Computed values

crystal; symmetry; theory; compression modulus [GPa]
tetragonal TiPd4Zn3; I4/mmm; DFT (r2SCAN); 164
Ta2CSeS; P3m1; r2SCAN+rVV10; 79
orthorhombic SrCa2B12O21; Pmn21; DFT (r2SCAN); 149
rhombohedral KBa3Cu3P3; R3m; r2SCAN+rVV10; 32
monoclinic Ti5Al11; C2/m; DFT (r2SCAN); 116
tetragonal Sn4SbTe3; I4/mmm; r2SCAN+rVV10; 49
cubic LiVIr2; Fm-3m; r2SCAN+rVV10; 253
cubic RhZnSb; F-43m; r2SCAN+rVV10; 132